low-density non-crystalline InGaZnO4 (mass density 5.24 g/cm³), In atom (neighbours O at 2.10, 2.12, 2.20 and 2.33 Å; nearest metal Zn at 3.15 Å; 2.35 Å from the defect) with the most spin in its sphere at an O vacancy holding one H (charge 0; as H on metal; the missing O was bonded to 1 In, 1 Ga and 1 Zn; nearest metals Ga at 1.9 Å, Zn at 2.3 Å, In at 2.3 Å, Zn at 2.7 Å and In at 3.2 Å); LAK on r2SCAN geometries (remark: a learned potential made the glass; it may ionize in a larger cell; this form is never the stable one in HSE06); integrated s spin density within the atom's PAW sphere: 0.224 electrons; p contribution to the atom's net spin in its projector augmented-wave (PAW) sphere: 0.088 electrons; nd↑ − nd↓ in the atom's PAW sphere: -0.006 electrons